Q: What does r2SCAN+D3(BJ) give for Pt₂TeSSe₂ in C2/m?
A: The atomic volume is 22.1 Å³ per atom.

Task: estimate the rVV10 result for ordered AuBr₀.₅I₀.₅ in P-42₁m (at a pressure of 1 GPa).
Answer: atomic volume 29.2 Å³ per atom

Q: What does r2SCAN give for ZnIn₃AsSe₄ in P1?
A: The atomic volume is 28.0 Å³ per atom.

Q: What does PBEsol give for ordered In₀.₅Al₀.₅Ge in P4/mmm?
A: The atomic volume is 19.9 Å³ per atom.

Q: What does PBEsol give for Cd₂Hg₄STe₅ in P3m1 (+1% [1-100] uniaxial strain)?
A: The atomic volume is 32.9 Å³ per atom.

Q: What does mBEEF give for SnGe in P63mc (+0.5% uniaxial strain along [0001])?
A: The atomic volume is 29.1 Å³ per atom.

Task: estimate the PET-OMAD-S (machine-learned potential) result for C15b Laves phase MgCu₄Sn ((001) biaxial strain, ε = +1%).
Answer: atomic volume 14.2 Å³ per atom

Task: estimate the r2SCAN+rVV10 result for Ga₂SbBi in P-4m2.
Answer: atomic volume 30.1 Å³ per atom